DFT results

According to r2SCAN meta-GGA, an O atom (neighbours Ga at 1.91 Å (which has 4 O), Ga at 1.91 Å (3 O), Zn at 2.06 Å (4 O), In at 2.39 Å (6 O); 3.64 Å from the defect) at an O vacancy holding one H (charge 0; as H on metal; the missing O was bonded to 1 In, 1 Ga and 2 Zn; nearest metals Ga at 1.8 Å, Zn at 2.1 Å, In at 2.4 Å, Zn at 2.6 Å and Ga at 2.6 Å) in amorphous InGaZnO4 (cooled at 270 K/ps) (remark: not checked against measurements; a learned potential made the glass; this form is never the stable one in HSE06) has a ¹⁷O Fermi contact term of -30.4 MHz, a smallest-magnitude principal value of the ¹⁷O hyperfine tensor of -20.4 MHz, a ¹⁷O hyperfine coupling Ayy (intermediate-magnitude principal value) of -20.5 MHz and a ¹⁷O hyperfine tensor eigenvalue of greatest magnitude of -50.3 MHz.